[r²SCAN] Ca₂ScAuS₆ (calcium scandium gold sulfide) (Fm3̄m), using the Ba₂ScAuS₆ cell parameters: ⟨dNN⟩ = 2.637 Å, ⟨d⟩ from the Ca site to its 12 NNs = 3.485 Å
[r²SCAN] Ta-W-Nb compound Ta₆W₅Nb (Immm), -1.5% biaxial (001) strain at constant perpendicular cell length: ⟨dNN⟩ = 2.759 Å, minimum distance from Nb to its nearest neighbors = 2.773 Å, largest Nb–ligand distance in the first coordination shell = 2.810 Å